vdW-DF2 gives ScZr2 in I4/mmm a ΔEf of 0.04 eV/atom.

r²SCAN+D3(BJ)-ATM predicts that Se4SnY2 in #12 (remark: doubtful: it includes the strain energy of another functional's geometry) has a ΔEf of -1.65 eV/atom.

r²SCAN gives C4CrHfSi2 in #156 a ΔEf of -0.03 eV/atom.

r²SCAN+SOC predicts that ordered Sn0.4Si0.2Ge0.4 in #160 (remark: doubtful: it includes the strain energy of another functional's geometry) has a ΔEf of 0.12 eV/atom.

r²SCAN-L predicts that AlV in #51 has a ΔEf of -0.25 eV/atom.

GGA-PBEsol gives CoGe3Li3Ni5 in #44 a ΔEf of -0.37 eV/atom.

GGA-PBEsol gives CuNiY in #187 a ΔEf of -0.28 eV/atom.

r²SCAN gives ZrTiV10 in C2/m a ΔEf of 0.11 eV/atom.

r²SCAN predicts that P4SnTl2Zn in #121 has a ΔEf of -0.05 eV/atom.

HSE gives LaNaO6Ti2 in #146 a ΔEf of -3.17 eV/atom.

r²SCAN gives HgPdZr in #129 a ΔEf of -0.41 eV/atom.

r²SCAN+rVV10 predicts that O5SSbScZn2 in #1 has a ΔEf of -1.96 eV/atom.

GGA-PBEsol gives BaCu2O2 in #141 a ΔEf of -1.37 eV/atom.

r²SCAN predicts that Ag2CuTaTe4 in P-42m has a ΔEf of -0.30 eV/atom.

PET-OMat-S (machine-learned potential) predicts that CuPt5 in #123 has a ΔEf of -0.05 eV/atom.

AM05 gives Tl2PbICl3 in Cm a ΔEf of -0.93 eV/atom.

r²SCAN+D3(BJ) gives ordered Ba0.75Ca0.25Te in #123 (remark: doubtful: it includes the strain energy of another functional's geometry) a ΔEf of -2.03 eV/atom.

LDA gives ordered Ga0.2Al0.8P0.2Sb0.8 in #160 a ΔEf of -0.23 eV/atom.

GGA-PBEsol gives Ru2ScZr in #225 a ΔEf of -0.63 eV/atom.

SG4 gives FTeY in #63 (remark: doubtful: it includes the strain energy of another functional's geometry) a ΔEf of -2.54 eV/atom.

PET-OMAD-S (machine-learned potential) gives As7Ga2In5 in #119 a ΔEf of -0.22 eV/atom.

r²SCAN predicts that IrMg6Rh2 in #164 has a ΔEf of -0.34 eV/atom.

r²SCAN predicts that CdO3Sr2 in #164 has a ΔEf of -2.42 eV/atom.

LDA predicts that Ag2Cl6CsRh in #148 (remark: doubtful: it includes the strain energy of another functional's geometry) has a ΔEf of -0.96 eV/atom.